Computed values

r2SCAN meta-GGA run on NaAl(CO3)F2 in Imma, orthorhombic finished: density = 2.47 g/cm³, energy above competing phases = 113 meV/atom, cohesive energy = 5.37 eV/atom
r²SCAN+rVV10 run on Ga2GeTe in I-42d, tetragonal finished: energy of the cheapest swap of two unlike atoms = 0.60 eV